Calculated properties

Within DFT-HSE06, Hf4CN3 (space group No. 47) is found to have an elastic Debye temperature of 547.7 K. Within DFT-PBEsol, BiSr2I (space group No. 166) is found to have an elastic Debye temperature of 153.4 K. Within DFT-PBEsol, AlRu4Mo3 (space group No. 65) is found to have an elastic Debye temperature of 485.8 K. Within DFT-PBEsol, HfKO3 (space group No. 12) is found to have an elastic Debye temperature of 377.6 K. Sc4Sr2BaO9 (space group No. 166) was studied in DFT-PBEsol, where its elastic Debye temperature equals 480.6 K. Within DFT-HSE06, MoRh2Zn (space group P4/mmm) is found to have an elastic Debye temperature of 451.5 K. AgYAs (space group No. 187) was studied in DFT-PBEsol, where its elastic Debye temperature equals 282.4 K. Within DFT-PBEsol, KRbS (space group No. 129) is found to have an elastic Debye temperature of 182.7 K. Within DFT-PBEsol, CuAgSc2 (space group No. 63) is found to have an elastic Debye temperature of 293.9 K. La2YScO6 (space group P-6m2) was studied in MACE-MPA-0+D3(BJ) (machine-learned potential), where its elastic Debye temperature equals 348.2 K. Within DFT-PBEsol, SrPH (space group No. 160) is found to have an elastic Debye temperature of 334.2 K. TiTe (space group No. 187) was studied in DFT-PBEsol, where its elastic Debye temperature equals 370.4 K. ZnMnSr2O2Te2 (space group No. 8) was studied in PET-OMat-S (machine-learned potential), where its elastic Debye temperature equals 241.1 K. Hf2TiZrO8 (space group No. 71) was studied in DFT-PBEsol, where its elastic Debye temperature equals 545.7 K. Within DFT-PBEsol, PdRhSc2 (space group No. 123) is found to have an elastic Debye temperature of 315.4 K. Within HSE12, OsKF6 (space group No. 166) is found to have an elastic Debye temperature of 128.6 K. Sn2TiHfC4 (space group No. 156) was studied in DFT-HSE06, where its elastic Debye temperature equals 412.1 K. Within DFT-PBEsol, AgY2Mg (space group No. 123) is found to have an elastic Debye temperature of 264.6 K. Ag2MgBa (space group No. 166) was studied in DFT-PBEsol, where its elastic Debye temperature equals 193.8 K. LuAcO2Se (space group No. 12) was studied in MACE-MPA-0+D3(BJ) (machine-learned potential), where its elastic Debye temperature equals 278.9 K. CoGeSi (space group F-43m) was studied in DFT-PBEsol, where its elastic Debye temperature equals 396.1 K. Within DFT-HSE06, HgBa2AsSb (space group No. 11) is found to have an elastic Debye temperature of 150.2 K. AuPdPtHf (space group No. 119) was studied in BEEF-vdW, where its elastic Debye temperature equals 269.5 K. Sr2ZnO2Br2 (space group C2/m) was studied in DFT-PBEsol, where its elastic Debye temperature equals 245.0 K.